Calculated properties

Task: estimate the HSE06 result for a nitrogen-vacancy complex (N_Ge–Va_Ge) in diamond-cubic Ge (remark: another spin is within 0.1 eV).
Answer: net spin moment (charge -1) 0 μB

Task: estimate the HSE06 result for substitutional phosphorus in Si-I.
Answer: net spin moment (charge +1) 0 μB